Calculations on the reaction Si3H8* + F* → SiH3SiH2SiH2* + HF* on Si-terminated NbSi2(10-12) with harmonic transition-state theory on RPBE//rev-vdW-DF2 (remark: a lower path, on which other bonds change too, may exist; only an estimate, as no saddle converged) yield a log10 of the forward rate constant in s⁻¹ (200 °C, per site at unit coverages) of -3.0, a log10 of the forward rate constant in s⁻¹ (300 °C, per site at unit coverages) of -0.1, a log10 of the forward rate constant in s⁻¹ (400 °C, per site at unit coverages) of 1.9 and a log10 of the backward rate constant in s⁻¹ (300 °C, per site at unit coverages) of 2.7.

With PBEsol ΔSCF on r²SCAN geometries, we obtain for a pair made of O at an interstitial site and H at an interstitial site in beta-silicon nitride (charge +1, atom: Si with 4 N at 1.69 to 1.89 Å, 2.4 Å from the defect) (remark: such values missed their lab check; the frozen core may make Si's shifts 10 to 20% too large) a core-level Si 2p binding-energy shift (relative to the perfect crystal) of 0.98 eV.

With r2SCAN, we obtain for phosphorus at the coincidence-lattice interface of copper (111) with the (0001) face of β-phase Si3N4 (most compressed Cu site, solute density 1/0.50 nm⁻², coincidence cell 9:1, twist 0°, ε(Si3N4) = -0.3%, -0.3%) (remark: not checked against measurements; an idealized interface, with no sites tried inside the Si3N4) a segregation energy from a substitutional site in bulk Cu (negative if bound) of -0.10 eV.

Calculations on Sc in place of Al paired with Sc in place of Al at the 180° domain wall on (21-30) in wurtzite AlN (an IDB* with a kink every 2½ cells, whose step moves those kinks, charge 0, defect at (0.333, 0.667, 0) and (-0.333, 0.333, -0.5) of the non-polar parent's cell, one defect per 82 Å² of wall) with HSE06 on r²SCAN+rVV10 geometries (remark: not checked against measurements) yield a binding energy to the wall (positive if they attract) of 0.134 eV and a size of its energy difference between the two domains of 0.000 eV.

With PBEsol, we obtain for N at the Σ5 (210)[001] symmetric tilt grain boundary in fcc Rh (one solute atom per 0.81 nm²) (remark: the same calculation in r2SCAN missed its lab check) a segregation energy from an interstitial site in bulk Rh (negative if bound) (most stable site) of -1.23 eV.

Calculations on a freestanding [100]-oriented nanowire, 1.64 nm in diameter, of tantalum arsenide (TaAs) [#109] (42 atoms per unit cell, composition Ta21As21) with RPBE on rescaled r²SCAN geometries (remark: partly reconstructed from the ideal cut; functionals differ widely on its moments; its moments gain little, and may vanish with more k-points) yield a largest atomic magnetic moment of 0.11 μB, a lowest atomic magnetic moment (negative if opposed to the largest) of -0.02 μB and a net sum of the atomic magnetic moments (per 42-atom cell) of 0.24 μB.

Calculations on the gas-phase dissociation NiCl2(OH2)⁻ (in loosely held pieces) → NiCl(OH2)⁻ (as loosely held pieces) + Cl with ωB97M-V//ωB97X-D3(BJ) (remark: not checked against measurements; a ground state's spin is unsure) yield a dissociation energy at 0 K of 5.31 eV.

With ωB97M-V//ωB97X-D3(BJ), we obtain for gaseous MoCl2(CO)3⁺ (doublet, cation of: tricarbonyldichloromolybdenum) an electronic energy of the quartet relative to the doublet of 0.37 eV.

With ωB97M-V//ωB97X-D3(BJ), we obtain for gaseous Mo(PF3) (name: (trifluorophosphine)molybdenum) (remark: the triplet is spin-contaminated, so the true gap may differ much; a ground state's spin is unsure) an electronic energy of the triplet relative to the quintet of 0.58 eV.

With r²SCAN-D4/SMD//B3LYP-D4, we obtain for the cleavage of the silicon–bromine bond by aqueous F⁻ on a halogen-etched silicon surface modeled as a Si(SiH3)3–Br cluster (explicit solvation by 3 further H2O, 1 mol dm⁻³ etchant, by an associative mechanism) (remark: this method missed its lab check) a Gibbs energy of the reactant complex relative to the separated reactants (25 °C) of 51.0 kJ/mol, a Gibbs energy of the intermediate relative to the separated reactants (adduct, 25 °C) of -28.7 kJ/mol and a Gibbs energy of the product complex relative to the separated reactants (25 °C) of -34.3 kJ/mol.

Calculations on the gas-phase reaction Co(iPr-dad)2 → Co(CH3CH(CH3)NCHCHNH)(iPr-dad) + CH3CHCH2 (iPr-dad: 1,4-diisopropyl-1,4-diazabutadiene) with r²SCAN-D4//PBE0-D3(BJ) (remark: not checked against measurements) yield a reaction enthalpy at 298 K of 87.7 kJ/mol.

With r²SCAN on r²SCAN+rVV10 geometries, we obtain for a freestanding (-111)-oriented monoclinic Hf0.5Zr0.5O2 (P21/c) thin film with a thickness of 6 cation layers (Hf and Zr in alternate planes, bare, doped with 1 Sr for Hf and 1 O vacancy per 44 Å² cell, dopants in the outermost cation layer) (remark: not checked against measurements) a solution energy (taking up rock-salt SrO and giving off monoclinic HfO2) of -0.892 eV per Sr and a change on doping in the vacuum-level step (face near the dopants minus far face) of -1.29 eV.

With rev-vdW-DF2//r²SCAN+rVV10, we obtain for the removal of one surface atom as HfF4(g) on initially bare amorphous HfO2 slab with 7.5 O/nm² removed and 2 F added in place of each (lateral cell area of 1.20 nm²) (remark: not checked against measurements; a rebuilt layer, which a real surface needn't reach; an upper bound; one patch of a glass that a learned potential made; the slab may be too thin) a removal energy (at the easiest site found, with any ligands taken from the surface) of 2.68 eV.

Calculations on an O atom (bonded to 2 In, 1 Ga and 1 Zn; 2.52 Å from the defect) at an O vacancy (charge 0; the missing O was bonded to 2 In, 1 Ga and 1 Zn; nearest metals Zn at 1.5 Å, Ga at 1.6 Å, In at 2.3 Å, In at 2.6 Å and Zn at 3.8 Å) in amorphous InGaZnO4 of low density (5.53 g/cm³) with r2SCAN (remark: such values missed their lab check; a learned potential made the glass) yield a quadrupole coupling C_Q of ¹⁷O of 4.04 MHz and a field-gradient asymmetry η of 0.45.

With BEEF-vdW on rev-vdW-DF2 geometries, we obtain for an ordered monolayer of the thiol C4H10S (R-SH → RS* + ½ H2, R = butyl) on Au(111) (clean surface) (remark: this kind of calculation missed its lab check; without the metal adatoms that real thiolates bind; without the herringbone reconstruction) a packing density with the lowest energy per molecule (out of 3.92, 4.58 and 5.49) of 3.92 molecules/nm².

Calculations on BF adsorbed on Pt(111) with optB88-vdW//rev-vdW-DF2 (remark: the same calculation in rev-vdW-DF2 missed its lab check) yield a formation energy (against BH3(g), HF(g) and H2(g)) of -3.46 eV.